Relaxed structures from a DFT study of these cases:
- the reaction Ga(CH3COO)* + Cl* + CH3COOH(g) → Ga(CH3COO)2* + HCl(g) at a top Ga atom (originally bonded to 3 N and 2 Cl) on GaN(0001), with three Cl for every four top Ga atoms
- a top Ga atom (originally bonded to 3 N and 2 Cl) carrying 1 CH3COO (the surface has 1 Cl fewer) on GaN(0001), with three Cl for every four top Ga atoms
- a top Ga atom (originally bonded to 3 N and 2 Cl) carrying 2 CH3COO (the surface has 2 Cl fewer) on GaN(0001), with three Cl for every four top Ga atoms

They can include metastable forms and reference structures, such as a clean host or a free molecule. Learned potentials proposed many of the starting structures, and made any amorphous part.

A slab (C4Cl7Ga48H15N48O4), relaxed in r2SCAN+rVV10 with the first 57 atoms held:
126
Lattice="11.0056 0 0 -5.5028 9.5311 0 0 0 32.5" pbc="T T F"
H 1.829 0.009 6
H -0.906 1.589 6
H 1.829 3.167 6
H 7.332 3.187 6
H 4.597 4.766 6
H 7.332 6.345 6
H 1.829 6.364 6
H -0.906 7.943 6
H 1.829 9.522 6
N 7.339 0.003 7.02
N 4.586 1.589 6.954
N 10.085 1.589 7.02
N 1.836 3.18 7.02
N 7.339 3.174 7.02
N -0.917 4.766 6.954
N 4.582 4.766 7.02
N -3.667 6.357 7.02
N 1.836 6.351 7.02
N -0.921 7.943 7.02
N 4.586 7.943 6.954
N -3.667 9.528 7.02
Ga 3.708 0.068 7.603
Ga 0.917 1.589 7.639
Ga 6.341 1.589 7.603
Ga 3.708 3.109 7.603
Ga -1.795 3.245 7.603
Ga 0.838 4.766 7.603
Ga 6.42 4.766 7.639
Ga -1.795 6.286 7.603
Ga 3.708 6.422 7.603
Ga 0.917 7.943 7.639
Ga 6.341 7.943 7.603
Ga 3.708 9.463 7.603
N 3.668 0 9.56
N 9.171 0 9.56
N 0.917 1.589 9.56
N 6.42 1.589 9.56
N -1.834 3.177 9.56
N 3.668 3.177 9.56
N 0.917 4.766 9.56
N 6.42 4.766 9.56
N -1.834 6.354 9.56
N 3.668 6.354 9.56
N -4.586 7.943 9.56
N 0.917 7.943 9.56
Ga 1.834 0 10.198
Ga 7.337 0 10.198
Ga -0.917 1.589 10.198
Ga 4.586 1.589 10.198
Ga 1.834 3.177 10.198
Ga 7.337 3.177 10.198
Ga -0.917 4.766 10.198
Ga 4.586 4.766 10.198
Ga -3.669 6.354 10.198
Ga 1.834 6.354 10.198
Ga -0.917 7.943 10.198
Ga 4.586 7.943 10.198
N 1.825 0.026 12.136
N 4.588 1.583 12.119
N 1.815 3.181 12.148
N 7.349 3.18 12.135
N 4.6 4.752 12.13
N 1.839 6.344 12.146
N -0.923 7.929 12.134
N 4.595 7.937 12.146
N 1.827 9.521 12.135
N 10.084 1.593 12.151
N -0.917 4.772 12.168
N -3.664 6.371 12.15
Ga 9.168 0.001 12.744
Ga 6.441 4.765 12.745
Ga 3.678 6.333 12.742
Ga 0.901 7.929 12.746
Ga 3.68 0.017 12.825
Ga 0.908 1.599 12.805
Ga 6.391 1.599 12.821
Ga 3.667 3.136 12.808
Ga -1.833 3.182 12.819
Ga 0.914 4.769 12.824
Ga -1.838 6.358 12.832
Ga -4.565 7.971 12.78
N 6.53 1.592 14.703
N 3.603 3.231 14.686
N 6.446 4.766 14.702
N 3.704 6.329 14.72
N 0.907 7.923 14.706
N -1.887 9.449 14.68
N 3.68 9.49 14.719
N 0.886 1.619 14.789
N -1.805 3.19 14.778
N 0.904 4.822 14.812
N -1.869 6.342 14.816
N -4.599 7.987 14.758
Ga 7.307 0.011 15.104
Ga 4.608 4.672 15.121
Ga 4.585 7.916 15.228
Ga 1.903 0.059 15.306
Ga 7.323 3.143 15.296
Ga 1.869 3.205 15.303
Ga -0.945 8.008 15.301
Ga 10.055 1.579 15.414
Ga 1.869 6.393 15.377
Ga 7.292 6.372 15.384
Ga -0.93 4.778 15.464
O 7.361 3.247 17.196
O -0.75 7.794 17.19
Cl 6.369 6.385 17.425
Cl 2.485 7.207 17.381
Cl 9.792 1.105 17.535
O 5.187 3.004 17.507
Cl 2.103 0.15 17.614
Cl 2.217 3.398 17.591
Cl -0.874 4.734 17.637
O 5.104 0.381 17.734
C 6.384 3.082 17.967
Ga 3.833 1.78 18.135
C -0.517 8.676 18.054
C 6.676 3.014 19.424
H -0.127 7.18 19.506
C -0.381 8.236 19.467
H 7.706 3.311 19.6
H 6.529 1.986 19.765
H 5.975 3.636 19.978
H -1.35 8.391 19.953
H 0.349 8.848 19.993
Cl 3.611 1.803 20.28

A slab (C4Cl7Ga48H15N48O4), relaxed in r2SCAN+rVV10 with the first 57 atoms held:
126
Lattice="11.0056 0 0 -5.5028 9.5311 0 0 0 32.5" pbc="T T F"
H 1.829 0.009 6
H -0.906 1.589 6
H 1.829 3.167 6
H 7.332 3.187 6
H 4.597 4.766 6
H 7.332 6.345 6
H 1.829 6.364 6
H -0.906 7.943 6
H 1.829 9.522 6
N 7.339 0.003 7.02
N 4.586 1.589 6.954
N 10.085 1.589 7.02
N 1.836 3.18 7.02
N 7.339 3.174 7.02
N -0.917 4.766 6.954
N 4.582 4.766 7.02
N -3.667 6.357 7.02
N 1.836 6.351 7.02
N -0.921 7.943 7.02
N 4.586 7.943 6.954
N -3.667 9.528 7.02
Ga 3.708 0.068 7.603
Ga 0.917 1.589 7.639
Ga 6.341 1.589 7.603
Ga 3.708 3.109 7.603
Ga -1.795 3.245 7.603
Ga 0.838 4.766 7.603
Ga 6.42 4.766 7.639
Ga -1.795 6.286 7.603
Ga 3.708 6.422 7.603
Ga 0.917 7.943 7.639
Ga 6.341 7.943 7.603
Ga 3.708 9.463 7.603
N 3.668 0 9.56
N 9.171 0 9.56
N 0.917 1.589 9.56
N 6.42 1.589 9.56
N -1.834 3.177 9.56
N 3.668 3.177 9.56
N 0.917 4.766 9.56
N 6.42 4.766 9.56
N -1.834 6.354 9.56
N 3.668 6.354 9.56
N -4.586 7.943 9.56
N 0.917 7.943 9.56
Ga 1.834 0 10.198
Ga 7.337 0 10.198
Ga -0.917 1.589 10.198
Ga 4.586 1.589 10.198
Ga 1.834 3.177 10.198
Ga 7.337 3.177 10.198
Ga -0.917 4.766 10.198
Ga 4.586 4.766 10.198
Ga -3.669 6.354 10.198
Ga 1.834 6.354 10.198
Ga -0.917 7.943 10.198
Ga 4.586 7.943 10.198
N 1.817 0.01 12.142
N 4.593 1.584 12.127
N 10.076 1.601 12.139
N 1.829 3.178 12.142
N 4.611 4.749 12.128
N 1.839 6.342 12.144
N -0.923 7.934 12.13
N 4.581 7.935 12.136
N 1.821 9.527 12.135
N 7.344 3.189 12.151
N -0.906 4.775 12.165
N -3.661 6.362 12.158
Ga 9.164 0.005 12.732
Ga 3.683 6.317 12.744
Ga 0.901 7.931 12.738
Ga 3.686 0.017 12.81
Ga 0.902 1.605 12.76
Ga 6.396 1.604 12.845
Ga 3.683 3.148 12.832
Ga -1.833 3.194 12.816
Ga 0.929 4.761 12.821
Ga 6.431 4.771 12.8
Ga -1.827 6.359 12.828
Ga 6.412 7.943 12.767
N 0.879 1.603 14.74
N 6.543 1.598 14.74
N 3.639 3.232 14.698
N 3.702 6.319 14.692
N 0.894 7.925 14.695
N -1.906 9.435 14.683
N 3.678 9.519 14.687
N -1.783 3.21 14.776
N 0.948 4.79 14.817
N 6.448 4.792 14.772
N -1.828 6.343 14.796
N 6.348 7.949 14.766
Ga 1.849 0.016 15.109
Ga 7.316 0.001 15.132
Ga 1.911 3.151 15.305
Ga 7.344 3.157 15.318
Ga 4.596 4.679 15.287
Ga 1.883 6.399 15.316
Ga 4.508 7.927 15.259
Ga -0.949 8.003 15.327
Ga 10.056 1.585 15.376
Ga -3.662 6.387 15.417
Ga -0.89 4.786 15.462
O 7.611 3.475 17.18
Cl 2.725 7.629 17.194
O -0.603 8.078 17.205
Cl 9.938 1.148 17.524
Cl 1.966 2.638 17.582
Cl 4.486 4.666 17.608
Cl -0.584 4.92 17.618
Cl -3.782 6.89 17.555
O 3.988 0.501 17.691
O 6.036 2.129 17.935
C -0.828 9.012 18.024
C 6.97 2.982 18.141
Ga 4.162 2.315 18.284
C -0.266 8.857 19.396
C 7.381 3.366 19.514
H 7.826 4.358 19.5
H 0.605 9.512 19.484
H 0.043 7.829 19.556
H 8.157 2.656 19.82
H -0.992 9.181 20.141
H 6.549 3.293 20.21
Cl 3.911 2.522 20.411

A slab (C4Cl7Ga48H15N48O4), relaxed in r2SCAN+rVV10 with the first 57 atoms held:
126
Lattice="11.0056 0 0 -5.5028 9.5311 0 0 0 32.5" pbc="T T F"
H 1.829 0.009 6
H -0.906 1.589 6
H 1.829 3.167 6
H 7.332 3.187 6
H 4.597 4.766 6
H 7.332 6.345 6
H 1.829 6.364 6
H -0.906 7.943 6
H 1.829 9.522 6
N 7.339 0.003 7.02
N 4.586 1.589 6.954
N 10.085 1.589 7.02
N 1.836 3.18 7.02
N 7.339 3.174 7.02
N -0.917 4.766 6.954
N 4.582 4.766 7.02
N -3.667 6.357 7.02
N 1.836 6.351 7.02
N -0.921 7.943 7.02
N 4.586 7.943 6.954
N -3.667 9.528 7.02
Ga 3.708 0.068 7.603
Ga 0.917 1.589 7.639
Ga 6.341 1.589 7.603
Ga 3.708 3.109 7.603
Ga -1.795 3.245 7.603
Ga 0.838 4.766 7.603
Ga 6.42 4.766 7.639
Ga -1.795 6.286 7.603
Ga 3.708 6.422 7.603
Ga 0.917 7.943 7.639
Ga 6.341 7.943 7.603
Ga 3.708 9.463 7.603
N 3.668 0 9.56
N 9.171 0 9.56
N 0.917 1.589 9.56
N 6.42 1.589 9.56
N -1.834 3.177 9.56
N 3.668 3.177 9.56
N 0.917 4.766 9.56
N 6.42 4.766 9.56
N -1.834 6.354 9.56
N 3.668 6.354 9.56
N -4.586 7.943 9.56
N 0.917 7.943 9.56
Ga 1.834 0 10.198
Ga 7.337 0 10.198
Ga -0.917 1.589 10.198
Ga 4.586 1.589 10.198
Ga 1.834 3.177 10.198
Ga 7.337 3.177 10.198
Ga -0.917 4.766 10.198
Ga 4.586 4.766 10.198
Ga -3.669 6.354 10.198
Ga 1.834 6.354 10.198
Ga -0.917 7.943 10.198
Ga 4.586 7.943 10.198
N 1.831 0.011 12.125
N 4.574 1.593 12.115
N 10.084 1.575 12.138
N 1.821 3.188 12.137
N 7.345 3.19 12.145
N 4.594 4.772 12.141
N -3.656 6.364 12.144
N -0.907 7.928 12.142
N 4.582 7.93 12.148
N 1.806 9.517 12.124
N -0.909 4.764 12.164
N 1.85 6.351 12.178
Ga 0.922 1.597 12.744
Ga 3.632 9.517 12.741
Ga 3.687 0.015 12.813
Ga 6.378 1.583 12.799
Ga -1.816 3.167 12.77
Ga 3.674 3.159 12.824
Ga 0.924 4.77 12.831
Ga 6.42 4.785 12.754
Ga 3.685 6.34 12.834
Ga -1.827 6.355 12.817
Ga 0.912 7.935 12.81
Ga -4.579 7.956 12.757
N 0.91 1.598 14.712
N 6.486 1.601 14.673
N 3.597 3.279 14.683
N 6.447 4.786 14.735
N -4.589 7.958 14.714
N -1.878 9.445 14.679
N 3.616 9.495 14.673
N -1.78 3.131 14.773
N 0.893 4.793 14.818
N -1.836 6.313 14.785
N 0.91 7.934 14.787
N 3.73 6.37 14.854
Ga 7.334 3.145 15.06
Ga 1.888 0.024 15.198
Ga 7.262 0.052 15.297
Ga 10.096 1.483 15.297
Ga 1.871 3.18 15.277
Ga 4.603 4.665 15.329
Ga -0.952 7.989 15.314
Ga 4.615 8.008 15.316
Ga -0.928 4.748 15.447
Ga -3.668 6.382 15.376
Ga 1.858 6.367 15.447
Cl 10.689 0.092 17.19
O 7.615 0.437 17.163
O -1.127 7.854 17.217
Cl 6.902 6.578 17.52
O 3.112 0.13 17.619
O 5.536 1.002 17.551
Cl 1.865 2.846 17.582
Cl 4.948 3.977 17.561
Cl -1.207 4.377 17.593
Cl 2.035 6.558 17.613
C 6.753 0.991 17.909
C -1.787 8.582 18
Ga 3.907 1.875 18.098
C 7.224 1.612 19.177
H 7.007 2.683 19.15
H 8.291 1.453 19.301
C -1.838 8.173 19.429
H -1.654 7.105 19.512
H -2.789 8.461 19.872
H 6.666 1.202 20.019
H -1.05 8.714 19.964
Cl 3.902 2.01 20.249

A slab (C4Cl7Ga48H15N48O4), relaxed in r2SCAN+rVV10 with the first 57 atoms held:
126
Lattice="11.0056 0 0 -5.5028 9.5311 0 0 0 32.5" pbc="T T F"
H 1.829 0.009 6
H -0.906 1.589 6
H 1.829 3.167 6
H 7.332 3.187 6
H 4.597 4.766 6
H 7.332 6.345 6
H 1.829 6.364 6
H -0.906 7.943 6
H 1.829 9.522 6
N 7.339 0.003 7.02
N 4.586 1.589 6.954
N 10.085 1.589 7.02
N 1.836 3.18 7.02
N 7.339 3.174 7.02
N -0.917 4.766 6.954
N 4.582 4.766 7.02
N -3.667 6.357 7.02
N 1.836 6.351 7.02
N -0.921 7.943 7.02
N 4.586 7.943 6.954
N -3.667 9.528 7.02
Ga 3.708 0.068 7.603
Ga 0.917 1.589 7.639
Ga 6.341 1.589 7.603
Ga 3.708 3.109 7.603
Ga -1.795 3.245 7.603
Ga 0.838 4.766 7.603
Ga 6.42 4.766 7.639
Ga -1.795 6.286 7.603
Ga 3.708 6.422 7.603
Ga 0.917 7.943 7.639
Ga 6.341 7.943 7.603
Ga 3.708 9.463 7.603
N 3.668 0 9.56
N 9.171 0 9.56
N 0.917 1.589 9.56
N 6.42 1.589 9.56
N -1.834 3.177 9.56
N 3.668 3.177 9.56
N 0.917 4.766 9.56
N 6.42 4.766 9.56
N -1.834 6.354 9.56
N 3.668 6.354 9.56
N -4.586 7.943 9.56
N 0.917 7.943 9.56
Ga 1.834 0 10.198
Ga 7.337 0 10.198
Ga -0.917 1.589 10.198
Ga 4.586 1.589 10.198
Ga 1.834 3.177 10.198
Ga 7.337 3.177 10.198
Ga -0.917 4.766 10.198
Ga 4.586 4.766 10.198
Ga -3.669 6.354 10.198
Ga 1.834 6.354 10.198
Ga -0.917 7.943 10.198
Ga 4.586 7.943 10.198
N 1.833 0.009 12.131
N 4.567 1.588 12.125
N 10.085 1.582 12.137
N 1.826 3.19 12.127
N 7.338 3.184 12.148
N 4.599 4.781 12.137
N -3.65 6.353 12.138
N 4.583 7.938 12.14
N 1.81 9.521 12.132
N -0.9 4.76 12.162
N 1.84 6.345 12.171
N -0.915 7.935 12.151
Ga 0.93 1.609 12.737
Ga -4.575 7.941 12.741
Ga 3.644 9.523 12.73
Ga 3.679 0.018 12.846
Ga 6.368 1.586 12.805
Ga -1.823 3.173 12.767
Ga 3.67 3.17 12.826
Ga 6.42 4.782 12.763
Ga -1.821 6.345 12.813
Ga 3.675 6.35 12.815
Ga 0.91 7.929 12.792
Ga 0.933 4.755 12.856
N 0.918 1.613 14.689
N 6.465 1.593 14.697
N 3.607 3.315 14.667
N 6.416 7.917 14.687
N -1.908 9.426 14.736
N 3.641 9.513 14.685
N -1.797 3.137 14.762
N 0.913 4.77 14.84
N 6.453 4.782 14.75
N -1.821 6.294 14.773
N 3.704 6.407 14.804
N 0.914 7.938 14.775
Ga 7.321 3.14 15.096
Ga 1.831 0.011 15.17
Ga 7.286 0.047 15.214
Ga 10.12 1.522 15.256
Ga 4.59 4.719 15.285
Ga -0.951 7.962 15.302
Ga 4.625 7.998 15.301
Ga 1.927 3.15 15.397
Ga -3.645 6.37 15.386
Ga 1.858 6.358 15.433
Ga -0.91 4.734 15.457
Cl 5.348 9.496 17.145
O 4.507 4.902 17.194
O -1.029 7.629 17.196
Cl 7.765 0.732 17.59
Cl 2.02 2.707 17.56
Cl -1.197 4.281 17.584
Cl 7.089 6.551 17.559
Cl 1.979 6.69 17.606
O 5.534 3.02 17.655
O 4.721 0.182 17.826
C 4.844 4.05 18.036
C -0.9 8.462 18.115
Ga 5.879 1.431 18.527
C 4.497 4.284 19.461
H 3.837 5.143 19.527
H -1.248 6.95 19.547
C -0.908 7.981 19.52
H 4.016 3.405 19.887
H 0.116 8.032 19.904
H 5.418 4.465 20.02
H -1.525 8.629 20.141
Cl 6.075 1.476 20.644

A slab (C4Cl7Ga48H15N48O4), relaxed in r2SCAN+rVV10 with the first 57 atoms held:
126
Lattice="11.0056 0 0 -5.5028 9.5311 0 0 0 32.5" pbc="T T F"
H 1.829 0.009 6
H -0.906 1.589 6
H 1.829 3.167 6
H 7.332 3.187 6
H 4.597 4.766 6
H 7.332 6.345 6
H 1.829 6.364 6
H -0.906 7.943 6
H 1.829 9.522 6
N 7.339 0.003 7.02
N 4.586 1.589 6.954
N 10.085 1.589 7.02
N 1.836 3.18 7.02
N 7.339 3.174 7.02
N -0.917 4.766 6.954
N 4.582 4.766 7.02
N -3.667 6.357 7.02
N 1.836 6.351 7.02
N -0.921 7.943 7.02
N 4.586 7.943 6.954
N -3.667 9.528 7.02
Ga 3.708 0.068 7.603
Ga 0.917 1.589 7.639
Ga 6.341 1.589 7.603
Ga 3.708 3.109 7.603
Ga -1.795 3.245 7.603
Ga 0.838 4.766 7.603
Ga 6.42 4.766 7.639
Ga -1.795 6.286 7.603
Ga 3.708 6.422 7.603
Ga 0.917 7.943 7.639
Ga 6.341 7.943 7.603
Ga 3.708 9.463 7.603
N 3.668 0 9.56
N 9.171 0 9.56
N 0.917 1.589 9.56
N 6.42 1.589 9.56
N -1.834 3.177 9.56
N 3.668 3.177 9.56
N 0.917 4.766 9.56
N 6.42 4.766 9.56
N -1.834 6.354 9.56
N 3.668 6.354 9.56
N -4.586 7.943 9.56
N 0.917 7.943 9.56
Ga 1.834 0 10.198
Ga 7.337 0 10.198
Ga -0.917 1.589 10.198
Ga 4.586 1.589 10.198
Ga 1.834 3.177 10.198
Ga 7.337 3.177 10.198
Ga -0.917 4.766 10.198
Ga 4.586 4.766 10.198
Ga -3.669 6.354 10.198
Ga 1.834 6.354 10.198
Ga -0.917 7.943 10.198
Ga 4.586 7.943 10.198
N 1.83 0.031 12.121
N 4.583 1.595 12.125
N 7.346 3.173 12.138
N 4.597 4.763 12.133
N 1.828 6.339 12.142
N -3.661 6.365 12.144
N -0.918 7.933 12.137
N 4.593 7.94 12.134
N 1.832 9.518 12.145
N 10.085 1.587 12.158
N 1.822 3.177 12.152
N -0.924 4.766 12.167
Ga 6.436 4.762 12.732
Ga 3.665 6.348 12.74
Ga 3.673 0.023 12.827
Ga 0.915 1.593 12.814
Ga 6.384 1.592 12.817
Ga 3.671 3.154 12.837
Ga 9.172 3.173 12.816
Ga 0.909 4.757 12.823
Ga -1.835 6.36 12.818
Ga 0.905 7.925 12.756
Ga -4.563 7.98 12.75
Ga 3.675 9.521 12.764
N 6.517 1.577 14.711
N 3.614 3.295 14.719
N 6.451 4.757 14.702
N 3.664 6.374 14.695
N 0.916 7.918 14.731
N -4.578 7.995 14.69
N -1.884 9.461 14.676
N 0.894 1.605 14.786
N -1.817 3.174 14.794
N 0.877 4.793 14.798
N -1.869 6.347 14.809
N 3.7 9.466 14.753
Ga 7.324 0.004 15.103
Ga 4.595 4.761 15.154
Ga 7.316 3.129 15.257
Ga 1.874 3.189 15.318
Ga 7.277 6.393 15.289
Ga 4.639 7.887 15.276
Ga -0.943 8.022 15.285
Ga 1.918 0.051 15.364
Ga 10.075 1.562 15.425
Ga 1.844 6.352 15.377
Ga -0.94 4.774 15.456
O 1.684 3.221 17.234
Cl 5.686 6.451 17.162
O -0.81 7.815 17.189
Cl 9.708 1.124 17.547
Cl 2.195 6.662 17.535
O 5.435 0.307 17.623
Cl -1.159 4.765 17.627
Cl -3.546 9.428 17.581
O 3.778 2.773 17.716
Cl 6.94 3.214 17.658
C -0.489 8.68 18.024
C 2.556 2.937 18.086
Ga 5.283 1.972 18.431
C 2.149 2.86 19.513
C -0.572 8.329 19.465
H 1.076 3.01 19.593
H -0.717 7.256 19.559
H 2.426 1.888 19.922
H -1.427 8.849 19.905
H 0.322 8.659 19.991
H 2.691 3.618 20.081
Cl 5.388 2.007 20.561
